Simulation summary

## Al2TeS2 in I41md, holes
HSE06 + SOC results
absolute Seebeck coefficient S(T = 300 K) at doping level N = 1e+18 cm⁻³: 708 μV/K
absolute Seebeck coefficient S(T = 300 K) at doping level N = 1e+19 cm⁻³: 510 μV/K
absolute Seebeck coefficient S(T = 300 K) at doping level N = 1e+20 cm⁻³: 311 μV/K
absolute Seebeck coefficient S(T = 300 K) at doping level N = 1e+21 cm⁻³: 113 μV/K

## LiSr2Ge3 in Fmmm, electrons
r2SCAN + SOC results
remark: The undoped crystal's own electrons and holes change the coefficient by 10 μV/K or more up to 10²¹ per cm³ at 300 K, up to 10²¹ at 600 K and up to 10²¹ at 900 K, and the second set's often at heavier doping and lower temperature too. Those values hang on the overlap, and on giving electrons and holes the same relaxation time. r2SCAN can close a real gap. HSE06 gives these bands no gap
absolute Seebeck coefficient S(T = 300 K) at doping level N = 1e+18 cm⁻³: -7 μV/K
absolute Seebeck coefficient S(T = 300 K) at doping level N = 1e+19 cm⁻³: -8 μV/K
absolute Seebeck coefficient S(T = 300 K) at doping level N = 1e+20 cm⁻³: -9 μV/K
absolute Seebeck coefficient S(T = 300 K) at doping level N = 1e+21 cm⁻³: -26 μV/K

## SrZrO3 in Imma, CB electrons
r2SCAN + SOC results
absolute Seebeck coefficient S(T = 300 K) at doping level N = 1e+18 cm⁻³: -474 μV/K
absolute Seebeck coefficient S(T = 300 K) at doping level N = 1e+19 cm⁻³: -280 μV/K
absolute Seebeck coefficient S(T = 300 K) at doping level N = 1e+20 cm⁻³: -113 μV/K
absolute Seebeck coefficient S(T = 300 K) at doping level N = 1e+21 cm⁻³: -52 μV/K

## h-BN in P63/mmc, valence-band holes
r2SCAN + SOC results
absolute Seebeck coefficient S(T = 300 K) at doping level N = 1e+18 cm⁻³: 710 μV/K
absolute Seebeck coefficient S(T = 300 K) at doping level N = 1e+19 cm⁻³: 512 μV/K
absolute Seebeck coefficient S(T = 300 K) at doping level N = 1e+20 cm⁻³: 314 μV/K
absolute Seebeck coefficient S(T = 300 K) at doping level N = 1e+21 cm⁻³: 118 μV/K

## Cs2Te3 in Cmc21, electrons
HSE06 + SOC results
absolute Seebeck coefficient S(T = 300 K) at doping level N = 1e+18 cm⁻³: -445 μV/K
absolute Seebeck coefficient S(T = 300 K) at doping level N = 1e+19 cm⁻³: -251 μV/K
absolute Seebeck coefficient S(T = 300 K) at doping level N = 1e+20 cm⁻³: -91 μV/K
absolute Seebeck coefficient S(T = 300 K) at doping level N = 1e+21 cm⁻³: -16 μV/K

## Sr2VN3 in Cmce, CB electrons
HSE06 + SOC results
absolute Seebeck coefficient S(T = 300 K) at doping level N = 1e+18 cm⁻³: -497 μV/K
absolute Seebeck coefficient S(T = 300 K) at doping level N = 1e+19 cm⁻³: -301 μV/K
absolute Seebeck coefficient S(T = 300 K) at doping level N = 1e+20 cm⁻³: -129 μV/K
absolute Seebeck coefficient S(T = 300 K) at doping level N = 1e+21 cm⁻³: -35 μV/K

## Sr2H3I in P-3m1, CB electrons
HSE06 + SOC results
absolute Seebeck coefficient S(T = 300 K) at doping level N = 1e+18 cm⁻³: -639 μV/K
absolute Seebeck coefficient S(T = 300 K) at doping level N = 1e+19 cm⁻³: -441 μV/K
absolute Seebeck coefficient S(T = 300 K) at doping level N = 1e+20 cm⁻³: -248 μV/K
absolute Seebeck coefficient S(T = 300 K) at doping level N = 1e+21 cm⁻³: -92 μV/K

## NaCdVO4 in Cmcm, holes
HSE06 + SOC results
absolute Seebeck coefficient S(T = 300 K) at doping level N = 1e+18 cm⁻³: 554 μV/K
absolute Seebeck coefficient S(T = 300 K) at doping level N = 1e+19 cm⁻³: 357 μV/K
absolute Seebeck coefficient S(T = 300 K) at doping level N = 1e+20 cm⁻³: 177 μV/K
absolute Seebeck coefficient S(T = 300 K) at doping level N = 1e+21 cm⁻³: 102 μV/K